{"compound": "unsupported (001) nanosheet comprising 6 cationic layers of t-HfO2 (P42/nmc)", "system": "ε∥ = -1.5% (biaxial), both faces clean, (hkl) in the 3.6 × 3.6 × 5.2 Å setting", "method": "one-shot HSE06 on r2SCAN+rVV10 orbitals and geometries", "remark": "not checked against measurements; the k-mesh can miss a band edge", "electron affinity from the bulk CBM, averaged over both surfaces [eV]": 2.70}
{"compound": "a free-standing (100) film of 6 cation layers cut from monoclinic (P21/c) Hf0.5Zr0.5O2", "system": "Hf and Zr in alternate planes, with 1 HF taken up on each face per 27 Å² cell", "method": "r2SCAN+rVV10", "remark": "not checked against measurements; sensitive to the arrangement of H; the k-mesh can miss a band edge", "electron affinity from the bulk CBM, averaged over both surfaces [eV]": 4.02}
{"compound": "freestanding (101)-oriented ZrO2 thin film 12 cation layers thick, cut from the ferroelectric orthorhombic Pca2_1 phase", "system": "polar axis: c, supercell: 1×2, negative-to-positive face transfer: 1 O²⁻ per 74 Å²", "method": "r2SCAN+rVV10", "remark": "not checked against measurements; the k-mesh can miss a band edge", "EA (bulk band edge, positive polar face) [eV]": 2.52, "Eea relative to the bulk conduction-band edge (negatively polarised face) [eV]": 1.94}